When an In atom (bonded to 5 O; 4.00 Å from the defect) at an O vacancy holding one H (charge +1; as H on metal; the missing O was bonded to 1 In and 2 Zn; nearest metals Zn at 1.8 Å, In at 2.2 Å, Zn at 2.9 Å, Ga at 3.1 Å and Ga at 3.2 Å) in low-density amorphous InGaZnO4 (5.24 g/cm³) is calculated with r2SCAN (remark: such values missed their lab check, which had only other elements; a learned potential made the glass; the sign means little, as η is near 1), the QCC C_Q for In-115 is 89 MHz and the asymmetry ηQ of the quadrupole coupling tensor is 0.90.

When an F atom (in C4F6; bonded to C; F-C 1.38 Å; one of 3 alike) of reacted hexafluorobutadiene (turned into C5H3F6 (with CH3 from the slab, on Si)) on α-cristobalite SiO2(101) with OSiMe3 and OH coverages of 2.4 and 2.4 nm⁻² (coverage 0.61 per nm²) is calculated with r²SCAN ΔSCF on r²SCAN+rVV10 geometries (remark: not checked against measurements; one of several forms of this termination; other products may be lower), the EB(F 1s) − EB(F 1s of gaseous C4F6, site bonded to C at 1.31 Å) is -3.09 eV, the initial-state part of the F 1s shift (relative to F bonded to C in gaseous C4F6, 1.31 Å from its heavy neighbour) is -2.12 eV and the final-state (screening) part of the F 1s shift (relative to F bonded to C in gaseous C4F6, 1.31 Å from its heavy neighbour) is -0.97 eV.